vdW-DF-C09 gives C3 W2 Zr2 (R3m, no. 160) a density of states within about 0.4 eV of the Fermi energy of 0.387 states/eV per atom. r2SCAN+rVV10 gives Se-site P (site 7 of 7) in Se7 Te1 W4 (P3m1, no. 156) (substituted fraction x = 1/21) a lattice parameter a of 3.336 Å, a unit cell dimension c of 26.41 Å, a mean distance between the dopant and its 3 nearest neighbours of 2.411 Å and a change in cell volume per atom of -0.595 %. PBE+D3(BJ) gives a sheet of BiSc3SeTe5 (Cm) (2 layers) (remark: doubtful) an E_vac − E_CBM of 4.2 eV. PBE gives B2 Co1 Fe1 (Pmn21, no. 31) a lattice parameter a of 2.988 Å, a length of lattice vector b of 5.308 Å, a unit cell dimension c of 3.957 Å, a density of 7.216 g/cm³, an average distance from each atom to its closest neighbor of 1.957 Å and a minimum distance between any two atoms of 1.808 Å. PBEsol gives an ultrathin sheet of Ga1 In1 S2 a calculated energy band gap of 1.9 eV. HSE06@PBE predicts that the (111) facet of Li2 O1 (Fm-3m, no. 225) (13.2 Å thin film) has a calculated energy band gap of 4.3 eV. Experimentally, bulk Li2 O1 (Fm-3m) has a band gap of 8.0 eV (single crystal). MS2 gives the (10-10) facet of hexagonal CdTe (11.9 Å thin film) (remark: doubtful: it includes the strain energy of another functional's geometry) a surface formation energy of 0.2 J m-2. PBE0 gives As1 Ba1 F1 Zn1 (P4/nmm, no. 129) a calculated widest band gap in the vicinity of the Fermi level of 1.713 eV and a calculated energy gap between occupied and unoccupied states of 1.713 eV. MACE-MPA-0 (machine-learned potential) gives CrFeB8 (P2/m) (remark: without LO-TO splitting) a highest optical phonon frequency at Γ of 839 cm⁻¹. r2SCAN+rVV10 predicts that Mg3 P4 Sb2 (P-43m, no. 215) has a density of states within about 0.4 eV of the Fermi energy of 0.226 states/eV per atom. RPBE predicts that N-site Cl (site 4 of 7) in C1 Hf7 N7 Zr1 (P1, no. 1) (substituted fraction x = 1/14) has a density of states within about 0.4 eV of the Fermi energy of 0.249 states/eV per atom. rev-vdW-DF2 predicts that an ultrathin sheet of epsilon-GaTe (2L) (remark: doubtful) has an E_vac − E_CBM of 4.2 eV.